Computed values

| Crystal | Space group | System | Method | Mean electron effective mass [m_e] |
|---|---|---|---|---|
| Sr₃As₄ | Fdd2, #43 | at the lattice parameters of Sr₃P₄ | DFT (PBEsol) | 0.28 |